Computed values

| Crystal | Case | Method | Remark | Areal density of contacts from the film's Zr to the electrode's Mo [per nm²] | Shortest length of contacts from the film's Zr to the electrode's Mo [Å] | Mean length of contacts from the film's Zr to the electrode's Mo [Å] |
|---|---|---|---|---|---|---|
| Mo/o-Hf<sub>0.5</sub>Zr<sub>0.5</sub>O<sub>2</sub>/Mo stack in short circuit ((001)-oriented Pca2_1 film, (110)-oriented metal) | 8 cation planes thick, ordered alloy, bcc Mo strained to fit the film, abrupt single-domain model, polarization counted from cubic fluorite, with Zn in place of all the outermost cations and 1 O removed for each outermost cation at its top interface, polarized away from the top interface, at the interface that the polarization points toward | r2SCAN+rVV10 | not checked against measurements; the film reconstructed here | 13.9 | 2.81 | 3.20 |